DFT results

| Crystal | Space group | Case | Theory | Remark | Electron band mass [m_e] |
|---|---|---|---|---|---|
| COS (carbonyl sulfide) | R3m | ε_biax = +1% in the (10-10) plane | rVV10 | - | 1.45 |
| C6HBr2N3O6 | C2 | at 1.5 GPa | r²SCAN | doubtful | 3.61 |
| C22H12S2 | P2_1 | under 2 GPa | rMS-RPBEl | - | 1.94 |
| K2SnBrI3 | I4mm | - | r²SCAN | - | 0.17 |
| TeO3 (tellurium trioxide) | R-3c | -2.4% uniaxial strain parallel to [0001] | r²SCAN | - | 0.55 |
| RbPbAs | P6_3mc | - | MVS | - | 0.18 |
| C6H4S4 | P21/c | at 6 GPa | HSE06+D3(BJ) | - | 0.92 |
| BaPb2Te3 | P-3m1 | - | GLLB-SC | - | 0.22 |
| Cd2Pb2SSe3 | P3m1 | - | vdW-DF-C09 | - | 0.28 |
| ZnAl4Sb4S | R3m | - | LDA | - | 0.13 |
| SbNO | I212121 | -4.5% uniaxial strain along [001], other dimensions held | MS2 | - | 0.44 |
| Zr4SnS10 | C2/m | - | rev-vdW-DF2 | - | 0.58 |